crystal & case & theory & remark & ΔE_elec of reaction [eV] & Gibbs free energy of reaction at 200 °C and 1 bar partial pressure of each gas [eV] & Gibbs free energy of reaction at 300 °C and 1 bar partial pressure of each gas [eV] & Gibbs free energy of reaction at 400 °C and 1 bar partial pressure of each gas [eV] \\
\hline
the reaction MoH2(EtCp)2(g) + 14 H2O2(g) → Mo(s) + 14 CO2(g) + 24 H2(g) & - & rev-vdW-DF2 & this method missed its lab check, putting depositions too far uphill & -34.37 & -51.77 & -54.47 & -57.21 \\
reaction Ru(Me-amd)2(CO)2(g) + 1/2 Si2H6(g) → RuSi(s) + 2 CH3NCCH2(g) + 2 HCN(g) + 2 CO(g) + 9/2 H2(g) & Me-amd: N,N'-dimethylacetamidinate & r²SCAN+rVV10//rev-vdW-DF2 & this method missed its lab check, putting depositions too far uphill & 8.21 & 1.07 & -0.18 & -1.43 \\
reaction Ru(acac)3(g) + 3/2 Si2H6(g) → Ru(s) + 3 SiH3OC(CH3)(CHC(CH3)(O))(g) & acac: acetylacetonate & r²SCAN+rVV10//rev-vdW-DF2 & this method missed its lab check, putting depositions too far uphill & -1.61 & -2.06 & -2.16 & -2.26 \\
reaction Rh(CH2CHCH2)3(g) + AlCl3(g) + 3 H2(g) → RhAl(s) + 3 CH3CHCH2(g) + 3 HCl(g) & - & r²SCAN+rVV10//rev-vdW-DF2 & this method missed its lab check, putting depositions too far uphill & -1.17 & -2.11 & -2.35 & -2.58 \\
reaction 3 MoH2Cp2(g) + SiH3N(CH3)2(g) → Mo3Si(s) + 6 CpH(g) + CH3NCH2(g) + 2 H2(g) & - & rev-vdW-DF2 & this method missed its lab check, putting depositions too far uphill & 0.67 & -3.07 & -3.85 & -4.60 \\
the reaction Rh(acac)3(g) + 9 Zn(C2H5)2(g) → Rh(s) + 9 Zn(g) + 45/2 C2H4(g) + 6 CO(g) + 21/2 H2(g) & acac: acetylacetonate & RPBE//rev-vdW-DF2 & this method missed its lab check, putting depositions too far uphill & 23.85 & -4.10 & -9.16 & -14.19 \\
reaction TiCl4(g) + 2 SiCl4(g) + 6 H2(g) → TiSi2(s) + 12 HCl(g) & - & optB88-vdW//rev-vdW-DF2 & this method missed its lab check, putting depositions too far uphill & 9.89 & 7.62 & 7.14 & 6.67 \\
reaction 7 CoSi(s) + Co(acac)3(g) → 4 Co2Si(s) + 3 SiO2(s) + 39/4 C(s) + 21/4 CH4(g) & acac: acetylacetonate & rev-vdW-DF2 & this method missed its lab check, putting depositions too far uphill & -14.93 & -17.24 & -17.64 & -18.03 \\
reaction 1/2 [CoCl2]2(g) + 3/2 Si2H6(g) → CoSi2(s) + SiCl2(g) + 9/2 H2(g) & - & r²SCAN+rVV10//rev-vdW-DF2 & this method missed its lab check, putting depositions too far uphill & -1.92 & -3.73 & -4.07 & -4.40 \\
reaction Rh(hfac)(CO)2(g) → Rh(s) + 15/4 C(s) + 5/4 CF4(g) + 2 CO2(g) + HF(g) & hfac: hexafluoroacetylacetonate & optB88-vdW//rev-vdW-DF2 & this method missed its lab check, putting depositions too far uphill & -3.15 & -5.20 & -5.60 & -5.99 \\
reaction 8 Al3Sc(s) + Sc(MeCp)3(g) → 6 Al4C3(s) + 9 ScH2(s) + 3/2 H2(g) & - & r²SCAN+rVV10//rev-vdW-DF2 & this method missed its lab check, putting depositions too far uphill & -12.29 & -12.94 & -12.57 & -12.22 \\
the reaction Sc(Me-amd)Cp2(g) + 3 Al(CH3)3(g) → Al3Sc(s) + 21/5 CpH(g) + 2 HCN(g) + 47/5 H2(g) & Me-amd: N,N'-dimethylacetamidinate & rev-vdW-DF2 & this method missed its lab check, putting depositions too far uphill & 11.24 & 3.42 & 2.17 & 0.91 \\
reaction 21 AlH3(N(CH3)3)(g) + 2 RhF6(g) → Rh2Al9(s) + 12 AlF(g) + 21 N(CH3)3(g) + 63/2 H2(g) & - & rev-vdW-DF2 & this method missed its lab check, putting depositions too far uphill & -19.04 & -46.24 & -51.52 & -56.81 \\
reaction 3 Ir(CH2CHCH2)(CO)3(g) + 5/2 Si2H6(g) → Ir3Si5(s) + 3 CH3CHCH2(g) + 9 CO(g) + 6 H2(g) & - & optB88-vdW//rev-vdW-DF2 & this method missed its lab check, putting depositions too far uphill & -1.56 & -9.51 & -11.06 & -12.58 \\
the reaction Ni(PF3)4(g) + SiH3N(CH3)2(g) → NiSi(s) + 4 PF3(g) + CH3NCH2(g) + 2 H2(g) & - & r²SCAN+rVV10//rev-vdW-DF2 & this method missed its lab check, putting depositions too far uphill & 3.13 & -0.74 & -1.44 & -2.13 \\
deposition of TaSi₂(s) from TaF₅(g) and 13/4 SiH₄(g), releasing 5/4 SiF₄(g) and 13/2 H₂(g) & - & RPBE//rev-vdW-DF2 & this method missed its lab check, putting depositions too far uphill & -1.89 & -3.54 & -3.85 & -4.17 \\